Crystal, Symmetry, Method, Result
Rh2SiSe5, Cm, r²SCAN+rVV10, density 6.35 g/cm³; energy above competing phases 90 meV/atom; cohesive energy 4.20 eV/atom
YZn2MoO6, Pca21, r2SCAN, density 5.63 g/cm³; cohesive energy 5.32 eV/atom